Calculated properties

Q: What does HSE06 on r²SCAN geometries give for an O atom (bonded to 3 In and 1 Ga at 1.88 to 2.32 Å) in amorphous InGaZnO4 (cooled at 270 K/ps) (defect-free, quenched sample 8) (remark: such values missed their lab check; a learned potential made the glass; the sign means little, as η is near 1)?
A: The ¹⁷O quadrupolar coupling constant C_Q is 2.08 MHz.